Nb<sub>10</sub>Ga<sub>6</sub>C [No. 162] was studied in DFT-r2SCAN, where its modulus of elasticity in shear equals 104 GPa, its elastic modulus (E) equals 262 GPa, its Poisson's ratio (μ) equals 0.26, its calculated density equals 8.25 g/cm³, its bulk modulus of elasticity equals 180 GPa and its universal elastic anisotropy index equals 0.16.